DFT results

* Be₁₇Zr₂ in No. 166, neutral Zr-site vacancy (V_{Zr}), beryllium-rich, 38 atoms/cell: r2SCAN meta-GGA E_f 2.66 eV
* SrAuSi in No. 194, neutral Si-site vacancy (V_{Si}), 24-atom cell, μ_i = μ_i(pure element): DFT (PBEsol) E_f 1.21 eV
* SrBi₂Al₂O₇ in No. 155, neutral Bi-site vacancy (V_{Bi}), 48-atom cell, μ_i = μ_i(pure element): r2SCAN+D3(BJ) E_f 7.80 eV
* MnGa₄Al in No. 140, neutral Al-on-Mn antisite defect (Al_{Mn}), 24-atom cell, μ_i = μ_i(pure element): DFT (PBEsol) E_f 0.58 eV
* SrCu₁₂ in No. 12, neutral Cu-site vacancy (V_{Cu}) (12-fold site), copper-rich, 26 atoms/cell: HSE06 hybrid DFT (remark: doubtful: it includes the strain energy of another functional's geometry) E_f 0.77 eV
* In₃Ga₅Sb₈ in No. 115, neutral In-site vacancy (V_{In}) (site 1 of 2), 32-atom cell, μ_i = μ_i(pure element): DFT (PBEsol) (remark: doubtful) E_f 1.47 eV
* InAlP2 in Pmm2, neutral In vacancy (site 3 of 3), 24-atom cell, from the pure elements: DFT (PBEsol) E_f 4.43 eV
* ZrCoZn₄ in No. 51, neutral Zn-site vacancy (V_{Zn}) (next to 2 Co), 24-atom cell, μ_i = μ_i(pure element): DFT (PBEsol) E_f 1.26 eV
* LiNb₃O₈ in No. 1, neutral Nb-site vacancy (V_{Nb}) (site 3 of 3), 36-atom cell, μ_i = μ_i(pure element): MACE-MPA-0 (machine-learned potential) E_f 11.40 eV
* ScZr3Zn8 in P3m1, neutral Sc-on-Zr antisite (next to 12 Zn and 4 Zr), 36-atom cell, from the pure elements: MACE-MPA-0 (machine-learned potential) E_f -0.01 eV
* Ge₂OF₄ in No. 9, neutral H interstitial (Hᵢ), 28-atom cell, μ_i = μ_i(pure element): r2SCAN+rVV10 E_f 0.69 eV
* W₃MoSi₂C₆ in No. 156, neutral W-site vacancy (V_{W}) (site 2 of 3), 48-atom cell, μ_i = μ_i(pure element): r2SCAN meta-GGA E_f 2.06 eV